DFT results

formula	symmetry	system	functional	substitution energy E_sub [eV]
Pd₂InO₄	No. 15	tin incorporated on the indium sublattice (Sn_In), 1 in 4	DFT-PBEsol	-0.79
Hf₂PtAl₂	No. 127	zinc incorporated on the aluminum sublattice (Zn_Al), 1 in 16	DFT-HSE06	0.92